Calculated properties

Q: What does r2SCAN + harmonic transition-state theory give for S migration by the interstitial mechanism in WSi2 (space group I4/mmm) (in the fastest direction, within the (001) plane, under 1 bar each of H2S and H2, as if the solution stayed dilute and no compound formed) (remark: not checked against measurements)?
A: The log10 of the permeability in atoms/(m s) (100 °C) is -94.0, the log10 of the permeability in atoms/(m s) (400 °C) is -43.4 and the log10 of the permeability in atoms/(m s) (800 °C) is -19.9.

Task: estimate the LAK on r2SCAN geometries result for a Ga atom (bonded to 4 O; 3.68 Å from the defect) at an O vacancy (charge 0; the missing O was bonded to 3 Ga; nearest metals Ga at 1.5 Å, Ga at 1.5 Å, Ga at 3.4 Å, Ga at 3.7 Å and Ga at 3.7 Å) in non-crystalline In-Ga oxide of metal composition In:Ga = 1:5 (remark: such values missed their lab check; a learned potential made the glass; includes a lasting rearrangement of the glass).
Answer: quadrupole coupling C_Q of ⁷¹Ga 30.6 MHz

Task: estimate the rev-vdW-DF2 with HSE06 band edges result for a substitutional platinum impurity at the aluminum site (Pt$_{Al}$) in cubic ordered In$_{0.75}$Al$_{0.25}$As (space group P$\bar{4}$3m, no. 215) (ordered structure, atoms exchanged with the bulk elements) (remark: a lower state may be missing; not checked against measurements).
Answer: formation energy with Fermi level in mid gap 2.23 eV and most stable charge with Fermi level in mid gap 1 e

Q: What does ωB97M-V//r2SCAN+rVV10 give for the reaction Fe(HCOO)* + HCOOH(g) → Fe(HCOO)2* + H* (on O) at a top Fe atom (originally bonded to 5 O) on bare α-Fe2O3(01-12) (1.35 nm² cell) (remark: not checked against measurements; a state may be metastable)?
A: The reaction energy of the ligand's uptake is -1.85 eV.

Q: What does LAK ΔSCF on r2SCAN geometries give for a Zn atom (with a share of the trapped electrons; neighbours O at 1.95, 1.98 and 2.13 Å; nearest metal Zn at 2.42 Å; 4.72 Å from the defect) at interstitial H (charge -1; as a hydroxyl; nearest metals Zn at 2.6 Å, Zn at 2.7 Å, Zn at 2.9 Å, Ga at 3.0 Å and In at 3.2 Å) in In-Ga-Zn oxide (amorphous, 1:3:6 metal atomic ratio) (remark: not checked against measurements; a learned potential made the glass; it may ionize in a larger cell; metals trap two of the electrons, and in HSE06 such forms are almost never as stable as charge +1; without the cell's charged background, about 0.2 eV higher per unit of positive charge)?
A: The core-level Zn 2p binding-energy shift (relative to its element's mean in the defect-free film) is -0.63 eV.

Task: estimate the TASK result for zinc on the silicon site near the interface of a-SiO$_2$ on a-InGaZnO$_4$ (a-SiO$_2$ side, 5.3 Å from interface 1, site with 4 O nearest neighbors) (remark: one site in one model; shallow levels aren't counted).
Answer: stable charge with the Fermi level at the VBM of amorphous InGaZnO4 0.00 e and stable charge with the Fermi level at the CBM of amorphous InGaZnO4 -2 e

Task: estimate the PBE0-D3(BJ)/SMD//B3LYP-D4 with 12 explicit outer waters result for the aqueous equilibrium [WO3(OH)]⁻ + C2H6O2 ⇌ [WO2(C2H4O2)(OH)(H2O)]⁻ (ligand, in any protonation state: ethylene glycol) (remark: not checked against measurements, and ωB97M-V/SMD's mean absolute error on binding constants is 2.5 log units).
Answer: log10 of the equilibrium constant at 25 °C 1.1

Task: estimate the RPBE on rescaled r2SCAN geometries result for a freestanding 0.74-nm-thick (111)-oriented thin film of cubic Mo$_3$Si (space group Pm$\bar{3}$n, no. 223) (11 atomic planes, top and bottom surfaces terminated by silicon) (remark: not checked against measurements).
Answer: excess energy over the bulk crystal (0 K, surplus atoms referred to diamond Si) 0.583 eV/atom and excess energy per nominal surface area (0 K, surplus atoms referred to diamond Si) 2.33 J/m²

Task: estimate the r2SCAN on HSE06 geometries result for Al on Hf's site next to interstitial H in HfZrO4 (space group Pc) (polar orthorhombic phase, Hf and Zr in alternate (001) planes, charge +1, spin 1/2, about C1 symmetry, nucleus: O with 1 Hf at 2.13 Å, 1 Al at 2.14 Å and 1 Zr at 2.28 Å, with the most spin) (remark: a lower, rearranged state exists; in a test radical the isotropic part was over 25% off the all-electron value).
Answer: isotropic ¹⁷O hyperfine coupling a -90.0 MHz and axial ¹⁷O hyperfine coupling b (A∥ = a + 2b) -111 MHz

Q: What does r2SCAN+rVV10 give for the Ni adatom on freestanding 1L-WS$_2$ (2H, biaxial strain ε = +4%) (remark: not checked against measurements)?
A: The formation energy when neutral (from fcc Ni) is 1.71 eV.

Task: estimate the ωB97M-V/SMD//B3LYP-D4 with 12 explicit outer waters and a learned potential's vibrations result for the aqueous conversion of [Mo(C4H4O6)(H2O)3]⁺ (octahedral, quartet, ligand bound by 1 alcohol OH and 2 carboxyl O, protonated at alcohol O and coordinated alcohol O) to [Mo(C4H5O6)(OH)(H2O)4]⁺ (octahedral, quartet, ligand bound by 1 carboxyl O, protonated at alcohol O ×2 and carboxyl O) (balanced by liquid water; ligand, in any protonation state: L-tartrate) (remark: not checked against measurements; unsure by about 10 kJ/mol).
Answer: standard Gibbs energy change at 25 °C 28.0 kJ/mol

Task: estimate the r2SCAN+rVV10 result for initially bare ZrN(100), after adsorbing 2.4 I per nm² (0.84 nm² cell).
Answer: mean Bader charge before the modification (surface Zr bonded to 1 I of the added atoms) 1.99 e, mean Bader charge after the modification (surface Zr bonded to 1 I of the added atoms) 2.08 e, mean length of the intact back bonds to N before the modification (surface Zr bonded to 1 I of the added atoms) 2.268 Å and mean length of the intact back bonds to N after the modification (surface Zr bonded to 1 I of the added atoms) 2.294 Å